Simulation summary

| crystal | case | theory | remark | result |
|---|---|---|---|---|
| rearranged form of bare monoclinic HfO2(001), then modified (added HCl: 0.9 per nm²) | recoil ejection of Hf from the surface, kick along the outward normal to the Hf atom, which has 5 Hf-O and 1 Hf-Cl bonds to the surface and lies 1.97 Å below the highest atom, 1.06 nm² cell at 0 K, one trajectory after a recoil of 17.58 eV, the departing fragment being the kicked atoms with any ligands that hung on them, less any that have broken away | r2SCAN molecular dynamics | may be off, as the trajectory didn't conserve energy well | E_⊥ of the departing fragment at 11.8 fs 15.86 eV; E_⊥ of the departing fragment at 25.3 fs 13.09 eV; E_⊥ of the departing fragment at 38.8 fs 11.17 eV; E_⊥ of the departing fragment at 53.8 fs 9.93 eV; E_⊥ of the departing fragment at 68.8 fs 8.09 eV; E_⊥ of the departing fragment at 88.3 fs 4.84 eV |
| initially bare Al(111), then modified (added Br: 4.8 per nm²) | recoil ejection of AlBr2 from the surface, kick along the outward normal to the group AlBr2 as a whole, which has 1 Al-Al and 1 Al-Br bonds to the surface and whose Al lies 0.98 Å below the highest atom, 0.83 nm² cell at 0 K, one trajectory after a recoil of 4.764 eV, the departing fragment being the kicked atoms with any ligands that hung on them, less any that have broken away | r2SCAN molecular dynamics | - | E_⊥ of the departing fragment at 268.88 fs 0.12 eV; E_⊥ of the departing fragment at 413.02 fs 0.06 eV |
| fluorinated monoclinic ZrO2(-111), with 18.0 F per nm² | recoil ejection of ZrF from the surface, kick along the outward normal to the group ZrF as a whole with ligands that it shared with its neighbours, which has 3 Zr-O, 3 Zr-F and 1 F-Zr bonds to the surface and whose Zr lies 2.30 Å below the highest atom, 1.33 nm² cell at 0 K, one trajectory after a recoil of 17.5 eV, the departing fragment being the kicked atoms with any ligands that hung on them, less any that have broken away | r2SCAN molecular dynamics | may be off, as the trajectory didn't conserve energy well | E_⊥ of the departing fragment at 365.72 fs 0.73 eV |
| initially bare amorphous InGaZnO₄, then with 7.7 HCl per nm² added | recoil ejection of ZnCl from the surface, ZnCl (bridging ligands included) given a 5.208 eV kick normal to and out of the surface, 1 Zn-O, 2 Zn-Cl and 1 Cl-Zn bonds to the surface, Zn lying 0.91 Å below the top atom, 1.16 nm² lateral cell, 0 K, one MD run, desorbing fragment = kicked atoms with retained ligands, minus any that broke loose | r2SCAN molecular dynamics | may be off, as the trajectory didn't conserve energy well; a learned potential made the glass | E_⊥ of the departing fragment at 227.8 fs 0.36 eV; E_⊥ of the departing fragment at 284.8 fs 0.18 eV |